VIrNi (P63/mmc) by r²SCAN -> formation energy -0.36 eV atom⁻¹
CdPt2Ca2 (No. 12) by HSE -> average DOS within approximately ±0.4 eV of the Fermi level 0.334 states/eV per atom
MoN2 (No. 187), pressurized to 4 GPa by PET-MAD-S 1.6 (machine-learned potential) -> volume 9.2 Å3/atom
AlGaN2 (No. 156), pressurized to 3 GPa by GGA-PBEsol (remark: doubtful) -> κ_L,c(300 K) 127.3 W/mK
ScGaCO (R-3m) by r²SCAN -> formation energy -1.60 eV atom⁻¹
LiAgB2Se4 (I-4) by GGA-PBEsol -> bulk elastic modulus 71 GPa
Zr2HfS6 (No. 148) by optB88-vdW -> volume 22.7 Å3/atom
LiGeNO (Pmmn) by r²SCAN -> volume 8.7 Å3/atom